Computed values

Compound, Space group, Method, Result
Sr₅Mn₅O₁₃, P4/m, r2SCAN+rVV10, bulk modulus B 141 GPa
silver titanate, C2/c, HSE06, ΔE_f -1.61 eV/atom
Ni₂TaAl, Fm3̄m, r²SCAN, density 10.34 g cm⁻³; energy relative to competing phases 13 meV/atom; cohesion energy 5.69 eV/atom; N(E_F) 0.51 per eV per atom
BaSc₂O₂ (103), I4/mmm, r2SCAN+rVV10, surface energy 0.78 J/m2